Ga$_4$B$_2$As$_3$Sb$_3$ (P3m1), biaxial ε$_∥$ = +0.5%, (0001) plane / r2SCAN / ε$_⊥$ (normal to the (0001) plane) -0.188 %
Al$_2$GaP$_3$ (P3m1), biaxial ε$_∥$ = -2.4%, (0001) plane / r2SCAN / ε$_⊥$ (normal to the (0001) plane) 1.223 %
AlGaScN$_3$ (P3m1), biaxial ε$_∥$ = -1.5%, (0001) plane / r2SCAN / ε$_⊥$ (normal to the (0001) plane) 0.517 %
PtHf$_3$S$_3$Se$_5$ (P3m1), biaxial ε$_∥$ = -1%, (0001) plane / r2SCAN+rVV10 / ε$_⊥$ (normal to the (0001) plane) 0.658 %